First-principles data

the gas-phase dissociative ionization e⁻ + SiCl(OH)3 → SiCl(OH)2 + OH⁺ + 2 e⁻ by r2SCAN-D4//ωB97X-D3(BJ) (remark: not checked against measurements) -> thermochemical threshold at 0 K 18.49 eV
splitting of chemisorbed SiH2Br into adsorbed SiH2 and a bromine adatom on Si-terminated Mo3Si(110) by rev-vdW-DF2 (remark: this method missed its lab check) -> transition-state energy relative to the adsorbed reactant 0.03 eV
the gas-phase reaction Nb(CH3O)5 → NbH(CH3O)4 + HCHO by r2SCAN+rVV10//PBE0-D3(BJ) (remark: not checked against measurements) -> enthalpy of reaction at 298 K 220.9 kJ mol⁻¹
non-defect O atom near the interface of a-InGa3Zn2O8 with an a-HfO2 overlayer, 6.3 Å into the amorphous InGa3Zn2O8 from interface 2, total charge +1, reaction: O-H → H on another O, sought towards the channel's middle by HISS (remark: one path at one site in one model; the products have a lower arrangement; not checked against measurements) -> reverse reaction barrier 0.98 eV